Computed values

Crystal & Symmetry & Case & Functional & Remark & Result & experimental value \\
\hline
YGe₃ & Cmcm & (001) face, 9.7 Å thin film & DFT (r2SCAN) & - & surface energy 1.0 J m⁻² & - \\
In₂AlAsSb₂ & P3m1 & cadmium substituting for aluminum, on 1 of 4 sublattice sites & DFT (PBE) & - & substitutional energy 0.2 eV & - \\
corundum-type Ga₂O₃ & - & neutral lithium interstitial, 40-site supercell, μ_O at the O-rich limit & DFT (PBEsol) & - & formation enthalpy 0.7 eV & - \\
LiMnAsO₄ & I4̄ & (100) face, 5.0 Å thin film & DFT (PBE) & - & net spin moment 0.7 Bohr magnetons per atom & - \\
Mg₂ZnO₃ & Cmc2₁ & - & DFT (PBE) & - & volume 12 Å³ per atom & - \\
Sn₄S₅Se₃ & Pm & - & PBE+D3(BJ) & - & a 6.456 Å; b-axis lattice constant 3.734 Å; lattice constant c 11.81 Å & - \\
Hf2Ge & I4/mcm & neutral Ge interstitial, 24-atom cell & revPBE & - & density of states N(E) averaged over approximately EF ± 0.4 eV 0.467 states/eV per atom & - \\
orthorhombic tridymite (SiO2) & C2221 & (110) surface, 13.1 Å film & DFT (PBEsol) & - & EA 5.0 eV & SiO2 (amorphous): electron affinity 0.9 eV (298 K) \\
PtNiGe₂ & P4mm & - & DFT (PBEsol) & doubtful: the average over energy may be far from the value at the Fermi level itself, and can even change the other way & density of states N(E) averaged over approximately EF ± 0.4 eV 0.268 states/eV per atom & - \\
TaWCo6 & P-6m2 & Ni substituting for Co (site 2 of 2), under +0.75% of biaxial strain in the (0001) plane, 16.7% Ni & DFT (PBE) & - & density of states N(E) averaged over approximately EF ± 0.4 eV 0.842 states/eV per atom & - \\
CdMg4O5 & Cm & - & DFT (PBE) & doubtful & mh* (harmonic average over directions) 2.320 mₑ & - \\
YSc₂N₃ & Cmcm & oxygen substituting for nitrogen (next to 5 Sc and 1 Y), on 1 of 12 sublattice sites & DFT (PBE) & - & a 4.673 Å; b-axis lattice constant 13.86 Å; lattice constant c 4.666 Å; average bond length at the dopant site (6 nearest neighbors) 2.359 Å; relative variation of the volume per atom -0.462 % & - \\